Simulation summary

PtSe in P4$_2$/mmc, #131, in the unit cell of PtS by LDA => calculated electronic band gap 0.45 eV
Pb3CdTe4 in Pmmm by HSE06 (remark: doubtful: the gap is so narrow that the bands may be crossed or inverted) => calculated electronic band gap 0.11 eV
RbScSe$_2$ in R$\bar{3}$m, #166 by GW (G₀W₀@PBEsol) => calculated electronic band gap 2.78 eV
Sn$_5$S$_2$Se$_2$Te in R3m, #160, +1.2% biaxial strain parallel to (10$\bar{1}$0) by GGA-PBEsol => calculated electronic band gap 0.00 eV
CoTlSi in P21/m by HSE06 => calculated electronic band gap 0.00 eV
Mo2O3 in R-3c, +1.5% uniaxial strain along [11-20], other dimensions held by GGA-PBEsol => calculated electronic band gap 0.00 eV
BaAg$_5$ in F$\bar{4}$3m, #216 by HSE06 => calculated electronic band gap 0.00 eV
BaSrCu$_4$O$_6$ in C2/m, #12 by MN12-L => calculated electronic band gap 0.00 eV